First-principles data

(110) NbW4 surface (space group I4/mmm), film thickness 6.7 Å by PBEsol → E_surf 3.5 J/m²
(110) IrNi2Au surface (space group Pmmm), film thickness 4.3 Å by LDA (remark: doubtful: it includes the strain energy of another functional's geometry) → E_surf 2.5 J/m²
LiLaSb2 (space group P4/nmm), (100) surface, 4.3 Å film by SevenNet-0 (machine-learned potential) → E_surf 0.6 J/m²
(110) rocksalt cadmium sulphide surface (space group Fm-3m), film thickness 13.3 Å by WC (remark: doubtful: it includes the strain energy of another functional's geometry) → E_surf 0.7 J/m²
(100) YCuAs2 surface (space group P4/nmm), film thickness 3.9 Å by PET-OMat-S (machine-learned potential) → E_surf 0.9 J/m²
(110) zincblende aluminum antimonide surface, film thickness 8.8 Å by PBEsol (remark: doubtful: it includes the strain energy of another functional's geometry) → E_surf 0.6 J/m²
(100) Ga3Al2P4As surface (space group Imm2), film thickness 7.9 Å by SCAN (remark: doubtful: it includes the strain energy of another functional's geometry) → E_surf 0.9 J/m²
(100) HfPtGe2 surface (space group Pmn21), film thickness 7.6 Å by PW91 (remark: doubtful: it includes the strain energy of another functional's geometry) → E_surf 1.3 J/m²
(11-20) NiAs-type chromium monotelluride surface, film thickness 8.1 Å by MACE-MPA-0 (machine-learned potential) → E_surf 0.5 J/m²
(11-20) Al2PAs surface (space group R3m), film thickness 11.8 Å by PBEsol → E_surf 0.9 J/m²
(11-20) AlCu surface (space group R-3m), film thickness 8.3 Å by PET-MAD-S 1.6 (machine-learned potential) → E_surf 1.4 J/m²
(001) indium monotelluride surface (space group Fm-3m), film thickness 6.3 Å by rVV10 → E_surf 0.3 J/m²
rock-salt InN (space group Fm-3m), (001) surface, 9.3 Å film by PBE (remark: doubtful: it includes the strain energy of another functional's geometry) → E_surf 0.7 J/m²
MnZnS2 (space group P4/mmm), (110) surface, 7.3 Å film by PET-OMat-S (machine-learned potential) → E_surf 0.3 J/m²
AlN (space group F-43m), (110) surface, 7.7 Å film by PBE+D3 → E_surf 2.8 J/m²
TiMo2 (space group Fmmm), (010) surface, 6.9 Å film by PET-OMat-S (machine-learned potential) → E_surf 2.4 J/m²
PtNiGeSi (space group Pmn21), (100) surface, 7.0 Å film by PET-OMat-S (machine-learned potential) → E_surf 1.3 J/m²
(100) TaRe surface (space group Cmmm), film thickness 11.0 Å by r2SCAN+SOC (remark: doubtful: it includes the strain energy of another functional's geometry) → E_surf 3.8 J/m²
(11-20) NiAl6 surface (space group R-3m), film thickness 5.6 Å by LDA (remark: doubtful: it includes the strain energy of another functional's geometry) → E_surf 1.3 J/m²
(110) θ-aluminum oxide surface (space group C2/m), film thickness 11.4 Å by SevenNet-0 (machine-learned potential) → E_surf 1.8 J/m² [expt.: Al2O3 (phase not stated): mean surface energy 0.905 J/m² (face)]
ZrTi2N3 (space group I4/mmm), (110) surface, 4.4 Å film by LDA (remark: doubtful: it includes the strain energy of another functional's geometry) → E_surf 1.8 J/m²
(110) HfTaNbC3 surface (space group I4mm), film thickness 6.7 Å by r2SCAN → E_surf 1.6 J/m²
(010) HfZrSi2 surface (space group Pmc21), film thickness 10.5 Å by r2SCAN (remark: doubtful: it includes the strain energy of another functional's geometry) → E_surf 2.4 J/m²
Hf2Nb3 (space group Fmmm), (010) surface, 4.9 Å film by PBE → E_surf 1.7 J/m²